DFT results

- Ba2Pd4Ge3As in No. 115: r2SCAN permittivity at 633 nm (ε1) -8.4, permittivity at 633 nm (ε2) 12
- SrMgPt in No. 62: r2SCAN permittivity at 633 nm (ε1) -7.4, permittivity at 633 nm (ε2) 16
- YAg3Ga3 in No. 11: r2SCAN permittivity at 633 nm (ε1) -5.8, permittivity at 633 nm (ε2) 30
- V3Fe4Ga in No. 166: r2SCAN permittivity at 633 nm (ε1) 2.7, permittivity at 633 nm (ε2) 19